DFT results

Compound & Case & Method & Remark & ⁷¹Ga quadrupolar coupling constant C_Q [MHz] \\
\hline
InGaZnO$_{4}$ quenched into the amorphous state at 3 K ps⁻¹ & Ga atom (bonded to 4 O at 1.81 to 1.92 Å), defect-free, melt-quenched sample 3 & r2SCAN with semicore states & such values missed their lab check; a learned potential made the glass & 18.1 \\